Task: estimate the r2SCAN result for La6Ag2CN in P21/c.
Answer: states at the Fermi level per eV per atom of its element (La 5d) 1.03, states at the Fermi level per eV per atom of its element (La 4f) 0.069, states at the Fermi level per eV per atom of its element (Ag 4d) 0.068, states at the Fermi level per eV per atom of its element (C 2p) 0.18 and states at the Fermi level per eV per atom of its element (N 2p) 0.075

Task: estimate the r2SCAN+rVV10 result for Br7 Hg3 Rb1 in No. 12.
Answer: bulk over shear modulus 2.00, longitudinal sound speed 2.01 km/s, transverse sound speed 1.10 km/s, mean sound speed 1.23 km/s, Debye temperature 115 K and minimum lattice thermal conductivity 0.23 W/(m K)

Q: What does r2SCAN give for MnNiRh3 in Pnma?
A: The states at the Fermi level is 1.07 per eV per atom.

Q: What does r2SCAN give for Pt3 Si1 Y1 in No. 99?
A: The plasma frequency is 5.03 eV, the rms Fermi velocity is 6.13 ×10⁵ m/s, the resistivity times mean free path is 13.2 ×10⁻¹⁶ Ω m², the lowest plasma frequency is 4.57 eV, the highest plasma frequency is 5.84 eV and the resistivity times mean free path along best axis is 10.5 ×10⁻¹⁶ Ω m².

Task: estimate the r2SCAN+rVV10 result for Cl6 Mg1 Rb1 Rh1 in No. 149.
Answer: electron density of states mass 14 m_e, effective density of conduction states at 300 K 1.3e+21 per cm³, distance to the next conduction band 0.01 eV, hole mass 12 m_e, hole density of states mass 14 m_e and effective density of valence states at 300 K 1.3e+21 per cm³

Task: estimate the r2SCAN result for Ba1 Cu2 In3 in No. 191.
Answer: unscreened plasma energy of free electrons 5.48 eV, least unscreened plasma energy over polarisations 5.30 eV, lowest plasmon 11.02 eV, plasmonic quality −ε1/ε2 at 633 nm 0.76, sunlight absorbed by an opaque piece 32 % and daylight through a 10 nm film 29 %

Task: estimate the r2SCAN result for Ag1 C1 N1 S1 in No. 15.
Answer: elastic constant (C11) 33.4 GPa, elastic constant (C12) 24.9 GPa, elastic constant (C13) 25.6 GPa, elastic constant (C22) 33.8 GPa, elastic constant (C23) 19.1 GPa and elastic constant (C33) 35.2 GPa

Task: estimate the r2SCAN result for Ru2HfSi in P4/mmm.
Answer: states at the Fermi level per eV per atom of its element (Ru 4d) 0.093, states at the Fermi level per eV per atom of its element (Hf 5d) 0.010 and states at the Fermi level per eV per atom of its element (Si 3p) 0.024